Simulation summary

| Crystal | Symmetry | Theory | Colour CIELAB (L*) | Colour CIELAB (a*) | Colour CIELAB (b*) | Colour CIELAB (C*) |
|---|---|---|---|---|---|---|
| Th1 Zn4 | I4/mmm, no. 139 | r2SCAN | 81 | -1 | -6 | 6 |
| Ir3 Ti4 V1 | Pmmm, no. 47 | r2SCAN | 81 | -1 | 7 | 7 |
| Au1 Bi2 In6 | P2/m, no. 10 | r²SCAN+rVV10 | 86 | 1 | 0.00 | 1 |
| In1 Sn3 | Immm, no. 71 | r2SCAN | 94 | -1 | -1 | 1 |
| N1 Rh1 Sr2 | P4/mmm, no. 123 | r²SCAN+rVV10 | 76 | -4 | 3 | 5 |
| Pt2 Sn4 Sr3 | C2/m, no. 12 | r2SCAN | 73 | 2 | -5 | 5 |
| Au1 Ga2 Y2 | C2/m, no. 12 | r2SCAN | 74 | 4 | 7 | 8 |
| As2 Ge1 Pd8 | C2/m, no. 12 | r2SCAN | 78 | 1 | 5 | 5 |
| Ga1 Ge2 Pt1 Sr1 | I4̄m2, no. 119 | r2SCAN | 79 | 0.00 | 2 | 2 |
| H4 Hf1 Lu1 | P4/mmm, no. 123 | r2SCAN | 69 | 3 | 0.00 | 3 |
| Ni1 Zn2 Zr1 | Cmcm, no. 63 | r2SCAN | 80 | -1 | 0.00 | 1 |
| Au1 Bi6 Pd3 Sb2 | R3̄, no. 148 | r²SCAN+rVV10 | 85 | 0.00 | 0.00 | 0.00 |
| Nb6 Sb1 Ta5 | Immm, no. 71 | r2SCAN | 77 | 3 | 5 | 6 |
| HfTiNi | Cmcm | r2SCAN | 80 | -2 | 4 | 5 |
| Ba5 Ga5 Ge1 | P6̄m2, no. 187 | r2SCAN | 76 | 1 | 1 | 2 |
| 9M-BaIrO₃ | - | r2SCAN | 46 | 9 | -5 | 10 |